{"formula": "B substituting for Si at the (103)[010] symmetric tilt grain boundary in C11b WSi2", "case": "one solute atom per 1.00 nm²", "xc": "RPBE", "remark": "not checked against measurements", "ΔE_seg for the lowest-energy segregation site, bulk WSi₂ substitutional reference (negative = attractive) [eV]": -0.25}